Calculated properties

We ran r2SCAN on the (101) face of Rh5SiZn4 (space group #123) (film thickness 11.6 Å) and found that its surface energy is 2.17 J m-2. We ran MS-B86bl on the (110) surface of Sn3Se4 (space group C2/m) (3.8 Å film) and found that its computed direct band gap is 0.762 eV. When a neutral S-on-Ag antisite defect in AgGa2NaS4 (space group #82) (32-atom simulation cell, with respect to the elemental phases) is calculated with optPBE-vdW (remark: doubtful: it includes the strain energy of another functional's geometry), the defect formation energy is 1.78 eV. We ran PBEsol on Bi4In5Sn2 (space group #10) and found that its shortest interatomic contact is 3.075 Å. When As-site Ga (3-fold site) in As2Se3 (arsenic triselenide) (space group #12) (1/12 substitution) is calculated with GW (G0W0@r2SCAN), the computed largest Eg near the Fermi energy is 1.070 eV and the computed occupied-unoccupied gap is 1.070 eV. Measurements on undoped As2Se3 (amorphous) find an optical gap of 1.8 eV (approximate). We ran PET-MAD-S 1.6 (machine-learned potential) on MgCuP (space group P63mc) and found that its enthalpy of formation is -0.46 eV atom⁻¹. When a free-standing 2D crystal of Hf3Se8Ti (space group #166) (1L) is calculated with HSEsol, the E_vac − E_VBM is 5.95 eV. When BaO8Sr3 (space group #25) is calculated with AM05, the electron effective mass m* is 1.83 m_0.